Computed values

crystal; method; new Si–S bond length in the first product [Å]; first-product Mayer bond order for the newly created Si–S bond; Hirshfeld charge of Si in the first product [e]; new H-H bond length (product 2) [Å]; Mayer bond order between the two newly bonded H atoms of the second product
gas-phase reaction SiH3N(CH3)2 + CH3SH → SiH2(N(CH3)2)(SCH3) + H2; ωB97X-D3(BJ); 2.13; 1.14; 0.32; 0.76; 1.00